Computed values

* Sc6RuTeSe (P-6): MS-B86bl formation enthalpy -0.8 eV atom⁻¹
* Fe6Co5Ni (P-3m1): PBEsol+DMFT largest screened d-shell local moment in the paramagnetic phase 2.342 μ_B, maximum equal-time d-shell moment 2.631 μ_B
* CoIn2, (101) film, about 8 Å thick, with Ir for the outermost Co: HSE06 (remark: doubtful: the cells may be in different spin or electronic states, so their differences needn't come from the stated change) work function Φ 4.4 eV
* L12 titanium trialuminide, substitutional Sn impurity at the Al site, 1 in 24: r2SCAN+rVV10 DOS near E_F (about ±0.4 eV) 0.538 states/eV per atom
* tetragonal scheelite BVO, substitutional W impurity at the vanadium site, 1 in 4: r2SCAN+rVV10 computed width of the largest electronic gap close to E_F 2.080 eV, computed electronic gap between occupied and empty levels 0.000 eV
* Ba2SnTiO6 (Fm-3m): MS1 computed width of the largest electronic gap close to E_F 3.289 eV, computed electronic gap between occupied and empty levels 3.289 eV
* Ba2GeO2Te2 (P21/m), neutral Te monovacancy (site 1 of 2), 28-atom cell: HSE06 computed width of the largest electronic gap close to E_F 2.020 eV, computed electronic gap between occupied and empty levels 2.020 eV
* γ-CuTi-type TiAg, substitutional Mg impurity at the Ti site, 1 in 16: r2SCAN+SOC (remark: doubtful: it includes the strain energy of another functional's geometry) energy of substitution 0.7 eV
* Mg2AuZn3 (R-3m), substitutional Cu impurity at the Mg site, 1 in 8: r2SCAN+SOC (remark: doubtful) DOS near E_F (about ±0.4 eV) 0.215 states/eV per atom
* titanium monosilicide (Cmmm), (010) facet, 12.4 Å film: PET-OMat-S (machine-learned potential) surface energy σ 1.0 J m⁻²
* TaNb2C3 (P4/nmm), (100) facet, 6.3 Å film: r2SCAN work function Φ 4.0 eV
* Ta4Pt4SiGe3 (Cm): SOGGA DOS near E_F (about ±0.4 eV) 0.340 states/eV per atom, formation energy referenced to the P21/m phases of TaPtGe and TaPtSi 5.160 meV per atom
* Ir2PtCuAl8 (P422): r2SCAN unit-cell edge length a 5.955 Å, cell length c 5.251 Å
* natisite-type Na2TiGeO5, neutral Ti monovacancy, 36-atom cell, from the pure elements: r2SCAN ΔE_f 16.7 eV
* Cd3Zn2S2Te3 (R3m), (11-20) facet, 4.3 Å film: r2SCAN conduction band minimum below the vacuum level 3.2 eV
* Nb3CN2 (P21): MACE-MPA-0 (machine-learned potential) V/N 11 Å³/atom
* Hf6O (P-31m), neutral N interstitial, 28-atom cell: r2SCAN DOS near E_F (about ±0.4 eV) 0.537 states/eV per atom
* Ca5Bi3 (P63/mcm), Ge substituting for Bi, 1 in 12: LDA (remark: doubtful: it includes the strain energy of another functional's geometry) energy of substitution 0.8 eV
* Ti3Cu2Al4 (C2/m), (010) facet, 4.2 Å film: PBEsol DOS near E_F (about ±0.2 eV) 1.010 states/eV per atom
* BiN9 (P-1): DD-RSH-CAM computed width of the largest electronic gap close to E_F 3.835 eV, computed electronic gap between occupied and empty levels 3.835 eV
* Pt3SSe2Te3 (Cm): HISS DOS near E_F (about ±0.4 eV) 0.151 states/eV per atom
* La2Sn2O7 (Fd-3m), Ge substituting for O (next to 2 Sn), 1 in 28: SCAN+rVV10 computed width of the largest electronic gap close to E_F 1.375 eV, computed electronic gap between occupied and empty levels 0.792 eV [measured: undoped La2Sn2O7 (pyrochlore, Fd-3m): band gap = 4.5 eV]
* ZrRuAl (Cmcm): optPBE-vdW DOS near E_F (about ±0.2 eV) 0.579 states/eV per atom
* In5Al2N2P5 (Imm2), neutral H at an interstitial site, 28-atom cell, from the pure elements: r2SCAN+D4 (remark: doubtful: it includes the strain energy of another functional's geometry) ΔE_f 1.6 eV